NaNbO3 (space group Pm-3m) by DFT (PBEsol) → crystal density 4.435 g cm⁻³, mean nearest-neighbour distance 2.136 angstrom, lattice constant a 3.944 angstrom, Nb-site bond length averaged over the 6 nearest neighbours 1.972 angstrom [observed: a = 3.93 Å (phase I, cubic perovskite, approximate value); NaNbO3 (orthorhombic, Pbcm): density 4.55 g/cm³]
NaH$_{3}$NBr (space group P2$_{1}$) by MACE-MPA-0+D3(BJ) (machine-learned potential) → Voigt–Reuss–Hill shear modulus 6.37 GPa, Young's modulus (Voigt–Reuss–Hill average) 17.10 GPa, Poisson's ratio from the Hill-averaged bulk and shear moduli 0.342, longitudinal sound velocity v$_{l}$ (polycrystalline) 3.547 km/s, polycrystalline shear wave velocity 1.740 km/s, Debye temperature (elastic) 232.0 K
C3F6 (space group P-1), at 2 GPa by rVV10 → lowest optical phonon frequency at Γ (imaginary shown as negative) 51.41 cm-1
NaSeO2F (space group P21/m) by HSE06 hybrid DFT → calculated band gap 5.06 eV
LiNbO2 (space group P63/mmc), -3.6% uniaxial strain along [11-20], other dimensions held by TASK → harmonic mean of the directional hole effective masses 0.698 m0
Ta4MoRuC2N4 (space group Cm), +0.5% biaxial strain in the (001) plane by r2SCAN meta-GGA → longest Ru–neighbour distance in the first coordination sphere 2.548 angstrom, ε$_{⊥}$ (normal to the (001) plane) -0.417 %
C$_{12}$H$_{10}$Cl$_{2}$ZnN$_{2}$O$_{4}$ (space group P$\bar{1}$) by DD-r2SCANH → calculated band gap 5.28 eV
AuSi2 (space group I4/mmm) by optB88-vdW (remark: doubtful: it includes the strain energy of another functional's geometry) → relative total energy (Pbca phase taken as zero) 344.7 meV/atom
Cs2BaZn2Te4 (space group C2/m) by DFT (PBEsol) (remark: without LO-TO splitting) → highest-frequency Γ mode without LO–TO splitting 193 cm-1
Mn$_{3}$Al$_{2}$B$_{2}$ (space group Cmmm), treated as non-magnetic by DFT (PBEsol) → lattice constant a 2.873 angstrom, b 16.71 angstrom, unit-cell parameter c 2.833 angstrom, crystal density 5.870 g cm⁻³, mean nearest-neighbour distance 2.105 angstrom
Au$_{5}$In$_{4}$Bi (space group P3m1) by BEEF-vdW → average volume per atom 25.4 A^3/atom
thallium(I) arsenate (space group P$\bar{4}$3n) by r2SCAN meta-GGA → crystal density 7.791 g cm⁻³, mean nearest-neighbour distance 2.091 angstrom, lattice constant a 6.844 angstrom, Tl-site bond length averaged over the 4 nearest neighbours 2.725 angstrom